Computed values

PBEsol run on Co (space group P63/mmc), pure shear stress on the (11-22) plane in the [-1-123] direction finished: cell magnetic moment M_tot (2 atoms, 0% shear strain) = 3.14 μB, cell magnetic moment M_tot (2 atoms, 1.4% shear strain) = 3.15 μB, cell magnetic moment M_tot (2 atoms, 3.5% shear strain) = 3.16 μB, cell magnetic moment M_tot (2 atoms, 7% shear strain) = 3.18 μB, cell magnetic moment M_tot (2 atoms, 10.5% shear strain) = 3.2 μB, cell magnetic moment M_tot (2 atoms, 12.2% shear strain) = 3.21 μB